Computed values

[GGA-PBE] MoGeSi [I4mm], neutral Ge vacancy, 27-atom simulation cell: near-Fermi-level density of states (DOS, window half-width ≈ 0.4 eV) = 0.405 states/eV per atom
[GGA-PBEsol] ZrTiS4 [P21/m], (010) surface, 3.7 Å film: IP = 6.36 eV